{"formula": "In-Ga-O in the amorphous phase (In:Ga at. ratio 1:5)", "case": "O atom (bonded to 3 Ga at 1.86 to 1.88 Å) (the 2nd highest in coupling of 3 such), defect-free, quenched sample 4", "xc": "r2SCAN", "remark": "such values missed their lab check; a learned potential made the glass", "¹⁷O C_Q [MHz]": 6.21, "quadrupolar asymmetry parameter η_Q": 0.21}
{"formula": "monolayer of MoS2 with S replaced by Cl at 1.4 per nm²", "case": "recoil ejection of Cl from the surface, kick along the outward normal to the Cl atom, which has 3 Cl-Mo bonds to the surface and is outermost, 1.40 nm² cell at 0 K", "xc": "RPBE on r2SCAN geometries", "remark": "not checked against measurements", "single-point removal energy of neutral Cl with no geometry optimization [eV]": 2.41}
{"formula": "transition state of the gas-phase oxidative addition Rh(C2H4)2(acac) + CH4 → RhH(C2H4)2(acac)(CH3)", "case": "singlet path; acac: acetylacetonate", "xc": "ωB97X-D3(BJ)", "r(C–H) for the bond being broken [Å]": 1.57, "bond order (Mayer) of the C–H bond undergoing cleavage": 0.34, "forming Rh–C bond length [Å]": 2.13, "Mayer bond order (MBO) of the Rh–C bond being formed": 0.71, "forming Rh–H bond length [Å]": 1.55, "Mayer bond order (MBO) of the Rh–H bond being formed": 0.64}
{"formula": "monoclinic gallium(III) oxide", "case": "complex formed by Ga-site Al and Ga-site Li, charge -1, spin 1/2, on the Ga site with 4 O at a mean 1.84 Å and the Ga site with 6 O at a mean 2.00 Å, about C1 symmetry, nucleus: Ga with 4 O at 1.83 to 1.86 Å, 4.27 Å from the atom with the most spin", "xc": "HSE06", "remark": "the isotropic part lacks core polarization", "principal value of A(⁶⁹Ga) closest to zero [MHz]": -3.14, "gallium-69 hyperfine parameter along the principal axis of second-strongest coupling [MHz]": -3.67, "gallium-69 hyperfine parameter along the principal axis of strongest coupling [MHz]": -3.99}
{"formula": "Hf/1T-HfS2 monolayer (single adatom)", "xc": "r2SCAN+rVV10", "remark": "may depend on the cell and k-mesh", "shortest distance to an S atom at the transition state of the lowest-barrier hop [Å]": 2.34, "perpendicular height at the transition state for the most favourable hop, referenced to the clean surface's highest atom [Å]": 0.62, "q_Bader at the saddle point of the easiest hop [e]": 1.42, "absolute Hirshfeld spin moment of the adatom at the saddle point of the easiest hop [Bohr magnetons]": 0.23}
{"formula": "fluorinated (10-10) facet of wurtzite-phase ZnO carrying 11.9 F per square nanometre", "case": "ligand transfer F* + TaCl5 → Cl* + TaFCl4, which hands Cl to a top Zn atom (originally bonded to 4 F and 1 O), 1.34 nm² cell", "xc": "r2SCAN+rVV10", "remark": "the surface is metastable, as it has a lower form", "d(Cl–Zn) of the new bond in the product [Å]": 2.29}
{"formula": "AlN(10-10) with all Al on-top sites singly occupied by OH and all N on-top sites by H", "case": "band of the C-H stretch of CH3 bonded to N (the 3rd highest in wavenumber of 3 such; one mode per cell) at the reacting site after the step O-H* + Hf(NMe2)4 → O-Hf(NMe2)3* + HNMe2, 0.9 nm² cell", "xc": "rev-vdW-DF2", "remark": "not checked against measurements; the product may have lower forms", "surface-normal component of the infrared intensity per cell [km/mol]": 6.5}
{"formula": "rutile SnO2", "sg": "P42/mnm", "case": "Zn on Sn's site, charge +1, spin 3/2, about Cs symmetry", "xc": "HSE06", "remark": "a lower, rearranged state exists", "total oxygen spin population [electrons]": 3.05, "total tin spin population [electrons]": -0.04, "total zinc spin population [electrons]": 0.00}
{"formula": "alpha-quartz silicon dioxide", "case": "complex formed by Si-site Hf and O-site N, in its lowest form at each charge", "xc": "r2SCAN", "remark": "the supercell may bias an open shell's anisotropy; not checked against measurements", "minimum principal component of the elastic dipole tensor, charge state +1, Fermi level at the valence band maximum (positive for expansion) [eV]": -6.1, "middle of the three eigenvalues of the elastic dipole P, charge state q = +1, Fermi level pinned at the VBM, P > 0 for expansion [eV]": 2.6, "most positive principal value of the elastic dipole tensor for charge state +1, Fermi level pinned at the VBM (positive for an expansive defect) [eV]": 13.3}
{"formula": "hexagonal boron nitride", "case": "complex formed by B-site Be and N-site C, at the measured lattice, charge 0, spin 1, about C2v symmetry, nucleus: B with 2 N at 1.42 to 1.44 Å and 1 C at 1.50 Å, 1.5 Å from the atom with the most spin, mean of 2 alike", "xc": "r2SCAN on HSE06 geometries", "remark": "the ground state is unsure", "¹¹B nuclear quadrupole coupling eQV_zz/h [MHz]": 3.89, "spin density integrated over the atom's Voronoi cell [electrons]": 0.038}
{"formula": "Si(110), with one H on each top Si atom", "case": "etch step OH(g) → OH (on the site's own Si and its neighbour Si), with the surface's Si-Si parted (the first reaction of OH• near the Si-Si back bond of (*Si)(*SiH)2Si(OH)), 1.25 nm² cell", "xc": "transition-state theory on RPBE//r2SCAN+rVV10", "remark": "r2SCAN+rVV10 missed its lab check on barriers; a barrierless path may exist; a lower path may exist; another bond may react more easily; semilocal DFT tends to lower or remove radicals' barriers", "log10 of the rate constant in reciprocal seconds for surmounting the barrier from the start of the path, at 25 °C": 9.2, "log10 of the rate constant in reciprocal seconds for surmounting the barrier from the start of the path, at 250 °C": 10.7, "log10 of the rate constant in reciprocal seconds for surmounting the barrier from the start of the path, at 600 °C": 11.4}
{"formula": "ordered In0.5Al0.5P", "sg": "P-4m2", "case": "H interstitial", "xc": "G0W0 from r2SCAN + r2SCAN relaxation energies", "remark": "a lower state may be missing; not converged with the cell's size; not checked against measurements", "(+/−) thermodynamic transition level above the valence band edge [eV]": 1.30}